Computed values

hydroxylated monoclinic HfO2(-111), with 2.3 terminal OH and 2.3 bridging OH per nm², surface Hf atom (bonded to 6 O, and to O of the adsorbate; 1.8 Å below the adsorbate-free surface's top heavy atom) beside intact adsorbed tBuOH, coverage 0.76 per nm² by PBEsol ΔSCF on r2SCAN+rVV10 geometries (remark: its lab check passed, but had no case like this; less sure for a transition metal in a compound) => Hf 4f7/2 CLS relative to the substrate component 0.23 eV